Computed values

r²SCAN predicts that Zr$_2$CSn MAX phase has a density of states N(E) averaged over approximately E$_F$ ± 0.4 eV of 0.370 states/eV per atom.
PET-MAD-S 1.6+D3(BJ) (machine-learned potential) predicts that In$_3$Se$_2$S (space group Cm) (remark: without LO-TO splitting) has a highest Γ-point phonon frequency of 305 1/cm.
PBEsol gives Hf$_3$CN$_2$ (space group P6$_3$22) a frequency of the lowest Γ-point optical mode (negative values denote imaginary frequencies) of 129.7 1/cm.
revPBE+D3(BJ) predicts that MgZnCd$_4$O$_6$ (space group C2) (remark: doubtful: it includes the strain energy of another functional's geometry) has a heat of formation of -1.26 eV atom⁻¹.
LDA predicts that a Hf$_{\mathrm{Nb}}$ center (site 2 of 2) in TaNb$_3$N$_4$ (space group P$\bar{6}$m2) (1/12 substitution) (remark: doubtful) has a density of states N(E) averaged over approximately E$_F$ ± 0.4 eV of 0.181 states/eV per atom.
PBEsol predicts that CsFe$_2$SiAs (space group I4mm) has a heat of formation of -0.13 eV atom⁻¹.
PBE gives Mg$_2$CdZnO$_4$ (space group P3m1) (remark: doubtful) a mean electronic dielectric constant ε$_∞$ of 4.129 and a mean long-wavelength refractive index of 2.032.
HSE06 gives the (111) surface plane of cesium hexachlorogermanate (Cs$_2$GeCl$_6$) (space group Fm$\bar{3}$m) (5.9 Å slab) an E$_{vac}$ − E$_{VBM}$ of 7.55 eV.
MS2 gives a Co$_{\mathrm{Li}}$ center in inverse perovskite lithium barium fluoride (1/8 substitution) (remark: doubtful: it includes the strain energy of another functional's geometry) a substitution energy E$_{sub}$ of 4.79 eV.
MACE-MPA-0 (machine-learned potential) gives WMoGe2Si2 (space group Amm2) a heat of formation of -0.22 eV atom⁻¹.
PBE predicts that Ga$_2$Al$_3$P$_3$As$_2$ (space group R3m) has a cell volume per atom of 21.9 A^3/atom.
BLYP gives zincblende copper(II) oxide a density of states N(E) averaged over approximately E$_F$ ± 0.4 eV of 1.065 states/eV per atom.
PBEsol predicts that a neutral N vacancy (site 2 of 4) in Ga4AlN4P (space group R3m) (30-atom cell, from the pure elements) has a formation enthalpy of 3.49 eV.
HSE06 gives ScAuGe (space group F$\bar{4}$3m) a calculated VBM–CBM gap of 0.54 eV.
HSE06@PBE gives the (100) surface plane of orthorhombic zinc silicon nitride (10.5 Å slab) a calculated VBM–CBM gap of 3.47 eV.
LDA gives FeCo$_2$Pt (space group C2/m) a density of states N(E) averaged over approximately E$_F$ ± 0.4 eV of 1.190 states/eV per atom, a spin polarization P close to the Fermi level of -33.09 % and a largest single-site spin moment (m$_{max}$) of 2.376 μ_B.
PW91 gives the (001) surface plane of Au$_3$Cd$_2$ (space group C2/m) (9.5 Å slab) an E$_{surf}$ of 1.02 J/m².
PBE predicts that the (11$\bar{2}$0) surface plane of TaMoCN (space group P3m1) (8.8 Å slab) (remark: doubtful) has a DOS at the Fermi level of 0.334 states/eV per atom.
PBE gives a P$_{\mathrm{C}}$ center (site 1 of 3) in a sheet of PbSi$_3$C$_3$Sn (doped with 8.33% phosphorus) a density of states N(E) averaged over approximately E$_F$ ± 0.4 eV of 0.157 states/eV per atom.
r²SCAN+D3(BJ) predicts that a Ta$_{\mathrm{Ga}}^{0}$ center in Cd$_2$GaTaP$_4$ (space group Pmm2) (32-atom simulation cell) (remark: doubtful) has a M$_{tot}$ per cell of 2 μ_B.
PBEsol predicts that a (11-20) film of LiPd (about 10 Å thick, with Ag for the outermost Li) has a work function φ of 4.55 eV.
SCAN predicts that the (010) surface plane of tantala (Ta$_2$O$_5$) (space group Cmmm) (13.0 Å slab) has an E$_{vac}$ − E$_{VBM}$ of 5.90 eV.
MS2 predicts that gallium(II) sulfide (GaS) (space group R3m) has a calculated direct gap E$_g$,dir of 2.103 eV. In the lab, GaS (hexagonal, P63/mmc) shows a smallest direct gap of 3.05 eV.
r²SCAN predicts that the (001) surface plane of WMo (space group Imma) (9.0 Å slab) has an E$_{surf}$ of 3.30 J/m².
r²SCAN+D3(BJ)-ATM predicts that Al$_2$GeSiO$_7$ (space group Cm) has a calculated VBM–CBM gap of 4.60 eV.
PBE gives HfZrTi$_2$O$_8$ (space group P1) a theoretical density of 6.128 g/cm^3, an average nearest-neighbour interatomic distance of 1.922 Å, a length of lattice vector a of 4.990 Å, a b of 4.997 Å, a c lattice constant of 5.397 Å and a mean separation ⟨d⟩ between zirconium and its 7 closest neighbors of 2.167 Å.
PBE gives the (100) surface plane of NbW (space group Cmme) (9.7 Å slab) a density of states N(E) averaged over approximately E$_F$ ± 0.2 eV of 1.167 states/eV per atom.
HSE06@PBE gives the (100) surface plane of orthorhombic zinc germanium nitride (space group Pna2$_1$) (5.5 Å slab) an electron affinity (EA) of 3.90 eV.
PBEsol gives a V$_{\mathrm{Si}}^{0}$ center (site 1 of 2) in Ge$_7$Si$_3$ (space group Cm) (30-atom simulation cell) a mean outward relaxation of the nearest neighbours around the defect of -0.395 Å and a max. displacement of host atoms of 0.767 Å.
PBE+D3(BJ) predicts that a 2D form of Hf2SSeTe2 (space group Pm, no. 6) (thickness of 2 layers) has a density of states N(E) averaged over approximately E$_F$ ± 0.2 eV of 0.185 states/eV per atom.
HSE06 predicts that the (11$\bar{2}$0) surface plane of In$_2$NP (space group P3m1) (5.8 Å slab) has an electron affinity (EA) of 4.40 eV.
LDA gives a 2D form of SiGe$_3$H (outermost H replaced by Br) (remark: doubtful: the gap is so narrow that the bands may be crossed or inverted) a calculated direct gap E$_g$,dir of 0.082 eV.